Computed values

Within r²SCAN, SrIn₆Sn₅ (Immm, orthorhombic) is found to have a lightness (L*) of 92, a CIE 1976 a* coordinate of -1, a b* of -1 and a chroma (C*_ab) of 1.

ZrCuAl (Imm2, orthorhombic) was studied in r²SCAN, where its lightness (L*) equals 74, its CIE 1976 a* coordinate equals 0.00, its b* equals 5 and its chroma (C*_ab) equals 5.

CaRh₆Sn₆ (Immm, orthorhombic) was studied in r²SCAN, where its lightness (L*) equals 74, its CIE 1976 a* coordinate equals 4, its b* equals 3 and its chroma (C*_ab) equals 5.

Within r²SCAN, Sr₄Zn₃Si (Pmm2, orthorhombic) is found to have a lightness (L*) of 74, a CIE 1976 a* coordinate of 4, a b* of 4 and a chroma (C*_ab) of 5.

TiMoIr6 (P-6m2) was studied in r²SCAN, where its lightness (L*) equals 83, its CIE 1976 a* coordinate equals -1, its b* equals -2 and its chroma (C*_ab) equals 2.

LaAs₂ (I4₁/amd, tetragonal) was studied in r²SCAN, where its lightness (L*) equals 74, its CIE 1976 a* coordinate equals 3, its b* equals 1 and its chroma (C*_ab) equals 3.

YZr₂P₃ (Immm, orthorhombic) was studied in r²SCAN, where its lightness (L*) equals 63, its CIE 1976 a* coordinate equals 0.00, its b* equals -6 and its chroma (C*_ab) equals 6.

Within r²SCAN, Sc₂CuZn₁₆ (R3m, rhombohedral) is found to have a lightness (L*) of 79, a CIE 1976 a* coordinate of 1, a b* of -4 and a chroma (C*_ab) of 4.